Simulation summary

| Crystal | Symmetry | System | Theory | Remark | Result |
|---|---|---|---|---|---|
| NbTa$_4$ | I4/m | neutral vacant Ta site (Va$_{Ta}$), supercell size: 25 atoms | HSE12s | - | mean density of states in a window of roughly ±0.4 eV centred on E$_F$ 1.122 states/eV per atom |
| SnSi$_7$ | P2$_1$/m | - | rVV10 | - | mean density of states in a window of roughly ±0.4 eV centred on E$_F$ 0.141 states/eV per atom |
| Ni$_{10}$ScLa | Pmmm | - | PBEsol | - | mean density of states in a window of roughly ±0.4 eV centred on E$_F$ 1.196 states/eV per atom; spin polarisation in the vicinity of the Fermi level -24.36 %; largest local spin magnetic moment μ$_{spin}$ 0.374 μB |
| Sn$_2$Si$_6$C$_7$Ge | Cm | N replacing C (N$_{C}$) (site 2 of 7), 1/14 substitution | PBEsol | doubtful: the cell isn't fully relaxed | mean density of states in a window of roughly ±0.4 eV centred on E$_F$ 0.136 states/eV per atom |
| InCu$_4$Sr$_2$Ge$_3$ | P$\bar{4}$m2 | neutral vacant Cu site (Va$_{Cu}$) (site 1 of 3), supercell size: 30 atoms | OFR2 | - | mean density of states in a window of roughly ±0.4 eV centred on E$_F$ 0.458 states/eV per atom |
| Mo$_5$Nb$_3$ | Im$\bar{3}$m | Sn replacing Nb (Sn$_{Nb}$), 1/12 substitution | r²SCAN | - | mean density of states in a window of roughly ±0.4 eV centred on E$_F$ 0.648 states/eV per atom |
| Sn$_4$Zn$_3$CuBa$_2$ | P$\bar{4}$m2 | neutral interstitial He atom (He$_{i}$), supercell size: 30 atoms | r²SCAN | - | mean density of states in a window of roughly ±0.4 eV centred on E$_F$ 0.302 states/eV per atom |
| Ta2Nb5 | C2/m | - | HSE06 | - | mean density of states in a window of roughly ±0.4 eV centred on E$_F$ 1.095 states/eV per atom |
| Ta2W3S5Se5 | Cm | P substituting for Se (site 1 of 5), 1 in 15 | HSE06+D3(BJ) | - | mean density of states in a window of roughly ±0.4 eV centred on E$_F$ 0.174 states/eV per atom |
| Mo3VSe7Te | P3m1 | - | rVV10 | - | mean density of states in a window of roughly ±0.4 eV centred on E$_F$ 0.225 states/eV per atom; spin polarisation in the vicinity of the Fermi level -21.74 %; modulus of rigidity (Hill average) 28.36 GPa; E$_{Hill}$ 70.95 GPa; stiffness matrix element C11 147.5 GPa; stiffness matrix element C12 40.11 GPa |
| Ni$_2$VTe$_3$ | P2$_1$/m | - | rVV10 | - | mean density of states in a window of roughly ±0.4 eV centred on E$_F$ 0.706 states/eV per atom; modulus of rigidity (Hill average) 19.20 GPa; E$_{Hill}$ 49.47 GPa; Poisson's ratio ν$_H$ in the Hill approximation 0.288 |
| Sn$_2$Sc$_6$N | Fm$\bar{3}$m | neutral Sn interstitial (Sn$_{i}$), supercell size: 36 atoms | r2SCAN+SOC | - | mean density of states in a window of roughly ±0.4 eV centred on E$_F$ 0.971 states/eV per atom |